Crystal  Symmetry  Case  Theory  Remark  Result
C  Fd-3m  Ge on C's site next to interstitial C, charge -1, spin 1/2, about Cs symmetry  PBEsol on HSE06 geometries  -  net spin on all the C atoms 1.00 electrons; net spin on all the Ge atoms 0.00 electrons
silicon-I  -  carbon–indium complex (C(Si)–In(Si)), q = 0, S = 1/2, approximate Cs symmetry  HSE06  the cell is far too small for this state  net spin on all the C atoms 0.01 electrons; net spin on all the In atoms 0.06 electrons; net spin on all the Si atoms 0.93 electrons
4H-silicon carbide  -  complex of silicon-site germanium and silicon-site vanadium, polytype: 4H, defect charge: 0, total spin: 1/2, sites: hexagonal Si and quasi-cubic Si, approx. defect point group: Cs  DD-PBE0 on HSE06 geometries  -  net spin on all the C atoms -0.05 electrons; net spin on all the Ge atoms 0.00 electrons; net spin on all the Si atoms 0.07 electrons; net spin on all the V atoms 0.98 electrons
alpha-quartz silicon dioxide  -  carbon–sodium complex (C(Si)–Naᵢ), q = 0, S = 1/2, approximately C1 symmetry  DD-PBE0 on HSE06 geometries  -  net spin on all the C atoms 0.69 electrons; net spin on all the Na atoms 0.00 electrons; net spin on all the O atoms 0.28 electrons; net spin on all the Si atoms 0.03 electrons